Simulation summary

r2SCAN+rVV10 predicts that wurtzite-structure Al₀.₇₅Sc₀.₂₅N with 6.25% anion-site occupancy by oxygen and 2.08% charge-compensating metal-site vacancies ((0001) film, +2% biaxial strain, Al₃₅Sc₁₂N₄₅O₃ SQS cell, homogeneous polarization switching via the h-BN-like structure) has a ½ΔP on switching, c-axis component of 101.0 μC/cm2, a mean anion–cation relative displacement of 0.963 Å and a Z* of an anion averaged over its travel of -3.00 e.
r2SCAN meta-GGA predicts that B-Gd co-doped wurtzite AlN with 8.33% B and 8.33% Gd on the cation sites (zero stress, single Al₄₀B₄Gd₄N₄₈ SQS, homogeneous polarization switching via the nonpolar h-BN-like phase) has a ½ΔP on switching, c-axis component of 130.7 μC/cm2.
DFT (PBEsol) predicts that polar orthorhombic (Pca21) Hf0.5Zr0.5O2 ((101) film at +1% biaxial strain, one quasi-random Hf16Zr16O64 cell, uniform polarization reversal with the polar and spacer layers swapping roles) (remark: not checked against measurements) has a ½ΔP on switching, c-axis component of 52.0 μC/cm2.
r2SCAN+rVV10 predicts that wurtzite Zn₀.₆₇Mg₀.₃₃O:Al with 4.17% cation-site substitution and 2.08% of cation sites vacant for charge compensation (zero stress, single Zn₂₉Mg₁₆Al₂O₄₈ SQS, homogeneous polarization switching via the nonpolar h-BN-like phase) has a ½ΔP on switching, c-axis component of 82.0 μC/cm2, a mean anion–cation relative displacement of 1.186 Å and a Z* of an anion averaged over its travel of -2.01 e.
DFT (PBEsol) gives B-Y co-doped wurtzite AlN with 8.33% B and 8.33% Y on the cation sites (zero stress, single Al₄₀B₄Y₄N₄₈ SQS, homogeneous polarization switching via the nonpolar h-BN-like phase) a ½ΔP on switching, c-axis component of 130.1 μC/cm2.